Sb on Ge's site next to Si on Ge's site in rutile GeO2 in P42/mnm (charge +1, C2v symmetry) was studied in PBEsol at r2SCAN's lattice, where its mean Si–O distance (defect Si to 4 O neighbours) equals 1.784 angstrom. Within PBEsol at r2SCAN's lattice, the (Si(Ga) + In(Ga)) complex in monoclinic Ga2O3 (charge state +1, on 6-fold and 4-fold coordinated Ga sites, C1 symmetry) is found to have a mean Si–O distance (defect Si to 4 O neighbours) of 1.657 angstrom.